## SnSi3O8 (C2), -3.6% biaxial strain in the (001) plane, other dimensions held
GGA-PBEsol results
electron effective mass: 0.70 electron masses

## HfSiO4 (P-6m2), -4.5% biaxial strain in the (0001) plane
AM05 results
electron effective mass: 0.70 electron masses

## cubic lanthanum aluminum oxide, (111) biaxial strain, ε∥ = +4.5%, ε⊥ = 0
GGA-PBEsol results
electron effective mass: 0.63 electron masses

## Ge3Sn3N8 (R-3m)
rSCAN results
electron effective mass: 0.16 electron masses

## Be₂ZnF₆ (C222), under biaxial strain of +2.4% in the (001) plane
TPSS results
electron effective mass: 0.80 electron masses

## delafossite CuTaN2 (R-3m), +1.6% biaxial strain in the (10-10) plane, other dimensions held
GLLB-SC results
remark: doubtful
electron effective mass: 0.49 electron masses

## Ge₂ZrSnO₆ (R3m), under biaxial strain of -1% in the (101̄0) plane
LAK results
electron effective mass: 0.70 electron masses

## Na₂PtH₄ (I4/mmm), under biaxial strain of +1.5% in the (100) plane
GGA-PBE results
electron effective mass: 0.51 electron masses

## B₆N₅P (Cm), under biaxial strain of +2.4% in the (001) plane
GLLB-SC results
electron effective mass: 0.51 electron masses

## Ga2Al3NP4 (Cm), -1% biaxial strain in the (100) plane
GGA-PBEsol results
electron effective mass: 0.43 electron masses

## Li₂ZnO₂ (P2₁/c)
mBJ results
electron effective mass: 0.60 electron masses

## fluorite titania (Fm3̄m)
MS2 results
electron effective mass: 0.85 electron masses
experiment: TiO2 (anatase, I41/amd): electron mass = 1 m_e (smallest effective mass, slightly oxygen-deficient)

## Rb₂ScAgCl₆ (P4/mmm), +2% uniaxial deformation along [110]
GGA-PBEsol results
remark: doubtful
electron effective mass: 3.61 electron masses

## Sr₂MgSn₂O₇ (P4̄2₁m)
r²SCAN results
electron effective mass: 0.42 electron masses

## MoSSe, freestanding sheet, +1% in-plane biaxial strain
GGA-PBEsol results
electron effective mass: 0.47 electron masses

## GeTaVS₆, freestanding sheet, uniaxial ΔL/L0 = +1.5% along the in-plane direction orthogonal to a shortest lattice vector
LDA results
remark: doubtful: the gap is so narrow that the bands may be inverted
electron effective mass: 2.53 electron masses

## Sr3HfTi2O9 (P4/mmm), at 8 GPa
r²SCAN results
electron effective mass: 0.65 electron masses

## CsBa2PI2 (P-6m2), +2.25% shear strain between [0001] and [11-20]
LDA results
electron effective mass: 0.37 electron masses

## α-PbO2-type magnesium hydride, under biaxial strain of -1% in the (001) plane
vdW-DF-cx results
electron effective mass: 0.52 electron masses

## Cd₂MgS₂Se (Imm2)
GGA-PBE results
remark: doubtful: the cell isn't fully relaxed
electron effective mass: 0.15 electron masses

## monoclinic tungstic oxide (P2₁/c)
GGA-PBE results
remark: doubtful
electron effective mass: 0.42 electron masses
experiment: electron mass = 0.9 m_e (298 K, approximate value)

## InAl₂P₂Sb (P3m1)
GGA-PBE results
electron effective mass: 0.10 electron masses

## spinel Y₂CdS₄, under biaxial strain of +3% in the (001) plane
GLLB-SC results
electron effective mass: 0.27 electron masses

## Mg₂CdHgTe₄ (Cm)
revPBE+D3(BJ) results
electron effective mass: 0.12 electron masses

## AgSeVO₅ (Pbcm), under biaxial strain of -0.75% in the (100) plane
GGA-PBEsol results
remark: doubtful
electron effective mass: 0.86 electron masses

## K₂Li₂TeSe₃ (P3m1), at 0.5 GPa
WC results
electron effective mass: 0.32 electron masses

## ZrSSe, freestanding sheet, using the SnSSe cell parameters
GGA-PBEsol results
electron effective mass: 0.43 electron masses

## In₂ClI (Amm2), under biaxial strain of +2.4% in the (001) plane
rVV10 results
electron effective mass: 0.28 electron masses

## HfTi₃O₈ (C2/m), -1.6% uniaxial deformation along [001]
GGA-PBE results
electron effective mass: 0.95 electron masses

## Ge2SiN4 (Cc), -1% biaxial strain in the (001) plane
GGA-PBEsol results
electron effective mass: 0.31 electron masses

## GeHf₂O₆ (C222), at 1 GPa
GGA-PBE results
electron effective mass: 0.62 electron masses

## MgZn₃O₄ (Pmm2), +1.6% strain along [100], no Poisson relaxation
GGA-PBEsol results
electron effective mass: 0.20 electron masses